[MS2] ordered Mo0.5W0.5ZrS4 (space group P3m1): density of states within about 0.4 eV of the Fermi energy = 0.227 states/eV per atom
[LDA] Pd15 Pt1 (space group P-6m2), with the lattice vectors of PtAu15: density of states within about 0.4 eV of the Fermi energy = 2.224 states/eV per atom
[TM] Ge9C7 (space group P3m1): density of states within about 0.4 eV of the Fermi energy = 0.242 states/eV per atom
[PBEsol] NbGe7C8 (space group P3m1) (remark: doubtful: the average over energy may be far from the value at the Fermi level itself, and can even change the other way): density of states within about 0.4 eV of the Fermi energy = 0.127 states/eV per atom
[r2SCAN] Ba2 Ir3 Pt1 (space group C2/c): density of states within about 0.4 eV of the Fermi energy = 0.812 states/eV per atom
[vdW-DF-cx] Mo4Rh8Co3Ni (space group Cm): density of states within about 0.4 eV of the Fermi energy = 0.899 states/eV per atom, DOS spin polarization near E_F = -2.78 %, largest single-site spin moment (m_max) = 0.711 μB
[r2SCAN] Ca3 N6 W2 (space group I4/mmm), under biaxial strain of +2% in the (001) plane: density of states within about 0.4 eV of the Fermi energy = 0.077 states/eV per atom, energy relative to the unstrained structure = 11.72 meV atom⁻¹, average in-plane stress (tensile positive) = 7.048 GPa
[PBEsol] Mn3 Nb2 Pt1 (space group P6_3/mmc): density of states within about 0.4 eV of the Fermi energy = 1.008 states/eV per atom, G_Hill = 114.0 GPa, VRH Young's modulus = 299.9 GPa, C11 = 434.9 GPa, C12 = 179.3 GPa, C13 = 197.3 GPa
[HSE06] B3 Co6 Ge1 Hf3 Si2 (space group Fmm2), under biaxial strain of -2.25% in the (001) plane: density of states within about 0.4 eV of the Fermi energy = 0.264 states/eV per atom, energy relative to the unstrained structure = 16.29 meV atom⁻¹, average in-plane stress (tensile positive) = -10.16 GPa
[N12] Cr1 Cu1 Te2 (space group Cm) (remark: not the ground state): density of states within about 0.4 eV of the Fermi energy = 0.367 states/eV per atom, largest single-site spin moment (m_max) = 2.855 μB
[HSE12s] Ce1 Cu2 La1 Si2 (space group P-6m2): density of states within about 0.4 eV of the Fermi energy = 0.340 states/eV per atom, DOS spin polarization near E_F = 7.91 %, largest single-site spin moment (m_max) = 0.991 μB
[PBEsol] Ir1 Mn1 Ru1 Ti1 (space group P-43m): density of states within about 0.4 eV of the Fermi energy = 0.680 states/eV per atom, DOS spin polarization near E_F = 69.52 %, G_Hill = 102.8 GPa, VRH Young's modulus = 269.0 GPa, maximum phonon frequency at Γ (simulation cell) = 346.3 1/cm, largest single-site spin moment (m_max) = 3.447 μB
[LDA] Y6AsP4Bi (space group C2/m): density of states within about 0.4 eV of the Fermi energy = 0.159 states/eV per atom
[r2SCAN] Al1 Co2 Cu1 Ga1 Ti1 (space group Pmm2), Pmm2 configuration, 50% heteroatomic pairs: density of states within about 0.4 eV of the Fermi energy = 0.553 states/eV per atom
[r2SCAN] As1 In3 N1 Sb1 (space group Cm): density of states within about 0.4 eV of the Fermi energy = 0.170 states/eV per atom, relative energy taking the Cm atomic ordering with 33% unlike-species pairs as zero = -0.991 meV atom⁻¹
[PBEsol] Np1 Sn3 (space group P4/mmm): density of states within about 0.4 eV of the Fermi energy = 1.775 states/eV per atom, largest single-site spin moment (m_max) = 3.664 μB; vs experiment: Np1 Sn3 (AuCu3 type, Pm-3m): ordered moment 0.3 μB (for Np, Mössbauer resonance)
[BEEF-vdW] Zr4Ta4TeSe3 (space group I4mm): density of states within about 0.4 eV of the Fermi energy = 0.657 states/eV per atom
[r2SCAN] ordered Ta0.5Nb0.5C (space group C2/m), ordered, space group C2/m: density of states within about 0.4 eV of the Fermi energy = 0.329 states/eV per atom, energy relative to the ordered Cm structure = 0.609 meV atom⁻¹
[WC] La4 Pd3 Rh1 (space group P-1), under biaxial strain of +2% in the (001) plane: density of states within about 0.4 eV of the Fermi energy = 0.717 states/eV per atom
[GFN1-xTB (tight binding)] ordered Ge2.5Si2.5C (space group Cm), +2.4% axial strain along [010] at fixed cross-section: density of states within about 0.4 eV of the Fermi energy = 0.150 states/eV per atom
[PBEsol] α-Ti3C2Si, 6 GPa: density of states within about 0.4 eV of the Fermi energy = 0.296 states/eV per atom
[PBEsol] Ag1 Au1 Co1 Sn2 (space group P3m1), ↑↓↑↓ spin stacking of (10-11) planes: density of states within about 0.4 eV of the Fermi energy = 0.457 states/eV per atom, largest single-site spin moment (m_max) = 0.002 μB, total energy with respect to the ferromagnetically initialised solution = 4.45 meV per Co atom
[LAK] Cr1 Ni2 Rh1 (space group F222), under biaxial strain of +2.4% in the (001) plane: density of states within about 0.4 eV of the Fermi energy = 0.972 states/eV per atom, DOS spin polarization near E_F = -28.64 %, largest single-site spin moment (m_max) = 3.110 μB
[HSE03+SOC] Al8 Ni3 Rh3 Ru2 (space group P4/mmm), P4/mmm configuration, 83% heteroatomic pairs: density of states within about 0.4 eV of the Fermi energy = 0.293 states/eV per atom
[r2SCAN] W3MoGe2Si6 (space group Pm), +3% uniaxial strain along [010], other dimensions held: density of states within about 0.4 eV of the Fermi energy = 0.130 states/eV per atom, energy relative to the unstrained structure = 16.10 meV atom⁻¹, stress along the uniaxial loading direction (positive for tension) = 12.29 GPa
[r2SCAN+D3(BJ)] ordered Ta0.25Nb0.75S2 (space group Imm2), 4.5 GPa: density of states within about 0.4 eV of the Fermi energy = 0.644 states/eV per atom
[r2SCAN] ordered Ta0.5Nb0.5NiSi (space group Pmn2_1), 16 GPa: density of states within about 0.4 eV of the Fermi energy = 0.528 states/eV per atom
[GFN1-xTB (tight binding)] ordered PbSi2.5Ge1.5C2 (space group R3m), 1 GPa: density of states within about 0.4 eV of the Fermi energy = 0.214 states/eV per atom
[r2SCAN] Nb1 Zn6 Zr1 (space group Amm2): density of states within about 0.4 eV of the Fermi energy = 0.480 states/eV per atom
[BEEF-vdW] ordered Pd5Al0.5Ga0.5As (space group I4/mmm): density of states within about 0.4 eV of the Fermi energy = 0.226 states/eV per atom
[LDA] C12 Zr1 (space group Fm-3m): density of states within about 0.4 eV of the Fermi energy = 0.453 states/eV per atom
[HSE06+D3(BJ)] NbW3Se6Te2 (space group P-6m2) (remark: doubtful: the average over energy may be far from the value at the Fermi level itself, and can even change the other way): density of states within about 0.4 eV of the Fermi energy = 0.212 states/eV per atom